| compound | method | remark | result |
|---|---|---|---|
| largely disordered V3La/a-ZrO2, with 2 interfacial O atoms per nm² | DFT-r2SCAN | a learned potential made the glass; this method failed its lab check | effective metal work function 3.309 eV |
| crystalline AlTi/a-ZrO2, with 4.5 interfacial O atoms per nm² | DFT-r2SCAN | a learned potential made the glass; this method failed its lab check | effective metal work function 3.784 eV |
| largely disordered AlZr/a-Al2O3, with 4.5 interfacial O atoms per nm² | DFT-r2SCAN | a learned potential made the glass; this method failed its lab check | effective metal work function 3.725 eV |
| Mn3Co/a-SiO2 | DFT-r2SCAN | a learned potential made the glass | effective metal work function 4.301 eV; electrode work function (WF) after interface cleavage 4.521 eV; unrelaxed work of adhesion 0.924 J/m2 |
| Be3Hf/a-ZrO2 | DFT-r2SCAN | a learned potential made the glass; this method failed a lab check: effective work function on HfO₂ | effective metal work function 3.671 eV |
| crystalline MoTi/a-Al2O3, with 7 interfacial O atoms per nm² | DFT-r2SCAN | a learned potential made the glass; this method failed its lab check | effective metal work function 4.451 eV |
| crystalline Al3Mo/a-Al2O3, with 7 interfacial O atoms per nm² | DFT-r2SCAN | a learned potential made the glass; this method failed its lab check | effective metal work function 3.480 eV |
| crystalline Hf3W/a-HfSiO4, with 7 interfacial O atoms per nm² | DFT-r2SCAN | a learned potential made the glass; this method failed its lab check | effective metal work function 3.962 eV |
| OsPt on amorphous ZrO2 | DFT-r2SCAN | a learned potential made the glass; this method failed a lab check: effective work function on HfO₂ | effective metal work function 4.799 eV |
| crystalline Hf/a-HfSiO4, with 7 interfacial O atoms per nm² | DFT-r2SCAN | a learned potential made the glass; this method failed its lab check | effective metal work function 3.908 eV |
| crystalline W3NbC4/a-ZrO2 | DFT-r2SCAN | a learned potential made the glass; this method failed its lab check | effective metal work function 3.937 eV |
| largely disordered CrSr/a-ZrO2, with 4.5 interfacial O atoms per nm² | DFT-r2SCAN | a learned potential made the glass; this method failed its lab check | effective metal work function 3.345 eV |
| CoIn on amorphous ZrO2 | DFT-r2SCAN | a learned potential made the glass; this method failed a lab check: effective work function on HfO₂ | effective metal work function 4.019 eV |
| Ag3Sr/a-ZrO2 | DFT-r2SCAN | a learned potential made the glass; this method failed a lab check: effective work function on HfO₂ | effective metal work function 3.537 eV |
| crystalline AgIr/a-ZrO2, with 7 interfacial O atoms per nm² | DFT-r2SCAN | a learned potential made the glass; this method failed its lab check | effective metal work function 5.908 eV |
| largely disordered Mo3Ca on amorphous HfSiO4 with 4.5 O/nm² between them | DFT-r2SCAN | a learned potential made the glass; this method failed its lab check | effective metal work function 3.664 eV |
| crystalline MoTa/a-ZrO2 | DFT-r2SCAN | a learned potential made the glass; this method failed its lab check | effective metal work function 3.789 eV |
| largely disordered Au3Re/a-ZrO2, with 7 interfacial O atoms per nm² | DFT-r2SCAN | a learned potential made the glass; this method failed its lab check | effective metal work function 5.794 eV |
| CoHf/a-SiO2 | DFT-r2SCAN | a learned potential made the glass | effective metal work function 3.691 eV; electrode work function (WF) after interface cleavage 3.361 eV; unrelaxed work of adhesion 2.435 J/m2 |
| crystalline Ta3MoN4/a-HfO2, with 7 interfacial O atoms per nm² | DFT-r2SCAN | a learned potential made the glass; this method failed its lab check | effective metal work function 5.235 eV |
| NiSc on amorphous SiO2 | DFT-r2SCAN | a learned potential made the glass | effective metal work function 3.351 eV; electrode work function (WF) after interface cleavage 2.987 eV; unrelaxed work of adhesion 2.294 J/m2 |
| crystalline Ta3WN4/a-HfO2, with 4.5 interfacial O atoms per nm² | DFT-r2SCAN | a learned potential made the glass; this method failed its lab check | effective metal work function 5.132 eV |
| Hf3Mo/a-HfO2 | DFT-r2SCAN | a learned potential made the glass; this method failed a lab check: effective work function on HfO₂ | effective metal work function 3.510 eV |
| Ni3Tc on amorphous HfSiO4 | DFT-r2SCAN | a learned potential made the glass; this method failed a lab check: effective work function on HfO₂ | effective metal work function 4.681 eV |